Simulation summary

zinc-blende InP, tin–vacancy pair moving on the indium sublattice, path: the lowest for long-range travel, charge -2 by r²SCAN (remark: this method missed its lab check) → lowest eigenvalue of the saddle-point elastic dipole tensor relative to the orientation-averaged ground state (positive for lattice expansion) -2.6 eV, middle eigenvalue of ΔP = P_saddle − ⟨P_ground state⟩, with ⟨ ⟩ the average over orientations (positive for lattice expansion) -0.1 eV, maximum eigenvalue of the elastic dipole difference P_saddle − ⟨P_gs⟩, with ⟨ ⟩ the average over orientations (positive = expansive) 5.5 eV